Calculated properties

Ca1 Si2 Zn2 in I4/mmm, no. 139 was studied in DFT (LDA) (remark: doubtful: it includes the strain energy of another functional's geometry), where its E_f equals -0.34 eV atom⁻¹.